First-principles data

## InZrSc$_{5}$Sn (space group Amm2)
r²SCAN results
theoretical density: 4.993 g cm⁻³
avg. NN distance r$_{NN}$: 3.137 Å
unit cell dimension a: 5.142 Å
length of lattice vector b: 6.441 Å
length of lattice vector c: 11.04 Å
⟨d$_{NN}$⟩ (In site, 12-fold coordination): 3.184 Å

## Zn$_{4}$HgSeTe$_{4}$ (space group P1), +2.4% (001) biaxial strain
r²SCAN0 results
calculated direct gap E$_{g}$,dir: 2.248 eV

## MoAlO$_{2}$ (space group R$\bar{3}$m)
PET-MAD-S 1.6 (machine-learned potential) results
incompressibility: 241 GPa

## Cd$_{5}$SeTe$_{4}$ (space group I$\bar{4}$m2)
Stillinger-Weber (force field) results
average volume per atom: 33 Å³/atom

## ilmenite CdSnO$_{3}$ (space group R$\bar{3}$), +2.4% uniaxial deformation along [1$\bar{1}$00]
G0W0+BSE results
index of refraction at 589 nm (excitons included): 2.116

## Heusler TiRu$_{2}$Al
r²SCAN results
density of electronic states g(E) within roughly 0.2 eV on either side of the Fermi level: 0.882 states/eV per atom
mean Fermi velocity ⟨v$_{F}$⟩: 3.425 10⁵ m/s
G$_{Hill}$: 100.9 GPa
polycrystalline Young's modulus (Hill): 263.4 GPa
stiffness matrix element C11: 364.4 GPa
stiffness matrix element C12: 156.9 GPa

## Ir$_{2}$PtAl$_{3}$ (space group Cmmm)
MACE-MPA-0 (machine-learned potential) results
softest optical mode frequency at q = 0 (negative if unstable): 72.84 1/cm

## BaNiPdP$_{4}$ (space group I$\bar{4}$m2)
r²SCAN results
formation energy from the elements: -0.7 eV atom⁻¹